Calculated properties

compound, space group, case, theory, remark, result
2H-MoS2, No. 194, "hydrogen–selenium complex (H_i–Se_S), 2H polytype, at the measured lattice, charge 0, C1 symmetry, local vibrational mode: the 3rd highest of 3, a bend or wag of H across its bond to S", r2SCAN meta-GGA, -, harm. freq. 540 1/cm
cubic RuSi, No. 221, "in shear on (001) along [100], other stresses relaxed", RPBE, past the first instability in r2SCAN, true shear stress τ at γ = 35% 21.4 GPa
"hydroxylated monoclinic HfO2(-111) with 2.3 terminal OH, 2.3 bridging OH and 2.3 H2O per nm²", -, "reaction O-H* + ZrCp(NMe2)3 → O-Zr(C5H5)(NMe2)2* + HNMe2 (first ligand exchange), 1.31 nm² cell", RPBE//r2SCAN+rVV10, not checked against measurements, "adsorption energy of the reactant before it reacts (negative values mean binding) 0.57 eV; ΔE_rxn from the separated reactants to the separated products -0.25 eV; reaction energy ΔE, separated reactants → adsorbed products (before desorption) 0.98 eV"
borophosphosilicate glass with three B and two P to 14 Si (modelled as Si28B6P4O75), -, "reaction Si-O + CH3OH → Si-OCH3 + H-O of one molecule with one Si-O bond, at one 1.62 Å bond picked as typical, with the attacked Si bonded to 4 O, and the leaving O to 2 Si at an angle of 143° to the bond", PBE0-D3(BJ) on r2SCAN+rVV10 geometries, not checked against measurements; the glass is a bond-switching model, encounter complex energy relative to the infinitely separated molecule and glass 0.13 eV
hexagonal La2O3, P-3m1, "Fe on La's site, charge +2, spin 7/2, about Cs symmetry, nucleus: La with 7 O at 2.33 to 2.71 Å, 5.87 Å from the atom with the most spin, mean of 2 alike", r2SCAN on HSE06 geometries, -, ∫(ρ↑ − ρ↓) dV over the atom's Voronoi cell 0.011 electrons
bond scission in SiBr3Cl* yielding SiBr3* + Cl* on hexagonal MoSi2(10-11) terminated by Si atoms, -, -, harmonic transition-state theory on RPBE//rev-vdW-DF2, "the surface itself rearranges; the reactant is unbound in this method, so this means little", base-10 logarithm of the forward reaction rate constant in s⁻¹ at 200 °C 0.1; base-10 logarithm of the forward reaction rate constant in s⁻¹ at 300 °C 2.4; base-10 logarithm of the forward reaction rate constant in s⁻¹ at 400 °C 3.9
amorphous In-Ga-Zn-O (In:Ga:Zn = 5:1:6), -, "In atom (bonded to 6 O at 2.10 to 2.37 Å), defect-free, quenched sample 5", r2SCAN with semicore states, "such values missed their lab check, which had only other elements; a learned potential made the glass", C_Q (e²qQ/h) of ¹¹⁵In -145 MHz
gaseous MoMe(CO)2, -, name: dicarbonyl(methyl)molybdenum, G0W0@ωB97X-D3(BJ)//ωB97X-D3(BJ), not checked against measurements, "vertical ionization energy from occupied level 13 (counted from the HOMO, degenerate levels as one) 21.6 eV; vertical ionization energy from occupied level 14 (counted from the HOMO, degenerate levels as one) 33.4 eV"
(CH3)2NNH2 on the Ru(0001) surface at a hexafluoroacetylacetonate precoverage of 1.3 nm⁻², -, "1.59 nm² cell, hfac: hexafluoroacetylacetonate", optB88-vdW//rev-vdW-DF2, the same calculation in rev-vdW-DF2 missed its lab check on clean surfaces, adsorption energy E_ads (negative = bound) -2.52 eV
wurtzite GaN, P63mc, "Al on Ga's site next to Li on Ga's site, net spin 1 μB at charge -1 and 0 μB at charge -2", DD-r2SCAN, "such barriers missed their lab check, and real ones can be far lower", "classical activation energy for electron capture at charge -1, from the CC diagram 0.59 eV; Marcus activation energy for electron capture by the defect in charge state -1 0.74 eV; ΔEb for h⁺ capture (Marcus), initial charge state -2 0.16 eV"
pristine Ir(111), -, "band of the bend of CH bonded to two C and Ir (mixed with the C-C stretch of CH bonded to two C and Ir; bend of CH bonded to two C and Pt; the 4th highest in wavenumber of 6 such; one mode per cell) at the reacting site after the step Pt(MeCp)Me3 → Pt(MeCp)Me2* + Me*, 1.0 nm² cell", DFT (PBEsol), "not checked against measurements; other bonds also changed, which the equation doesn't show; the product may have lower forms", "infrared intensity I⊥ (per cell, field perpendicular to the surface plane) 0.1 km/mol"
β-phase ZrF4(100) with a single added ZrF4 unit, -, "reaction Zr* + 4 F* + 4 SiI4(g) → ZrI4(g) + 4 SiFI3(g) at the added Zr atom (originally bonded to 6 F), 1.54 nm² cell", ωB97M-V//r2SCAN+rVV10, r2SCAN+rVV10 missed its lab check on which materials etch, overall reaction energy per removed atom 1.13 eV